Calculated properties

compound	symmetry	theory	result
HfNa<sub>2</sub>NiO<sub>4</sub>	P2/m	harmonic phonons (r2SCAN+U, with PBEsol+U's Born charges)	minimum Γ-point optical phonon frequency using r2SCAN with a Hubbard U correction (imaginary modes negative) 121 cm-1; r2SCAN+U maximum zone-center phonon frequency without the nonanalytic correction 625 cm-1; lowest phonon frequency at cell-doubling wave vectors (r2SCAN+U, negative if imaginary) 59 cm-1; wavenumber of the largest imaginary mode at the r²SCAN+U level (written as negative, 0 if absent) 0 cm-1; maximum phonon frequency (r2SCAN+U) 644 cm-1; average phonon frequency (r2SCAN+U) 312 cm-1
F<sub>6</sub>Na<sub>2</sub>U	P-3	harmonic phonons (r2SCAN+U, with PBEsol+U's Born charges)	minimum Γ-point optical phonon frequency using r2SCAN with a Hubbard U correction (imaginary modes negative) 47 cm-1; average phonon frequency (r2SCAN+U) 231 cm-1; r2SCAN+U ZPE 43.1 meV/atom; maximum phonon frequency (r2SCAN+U) 511 cm-1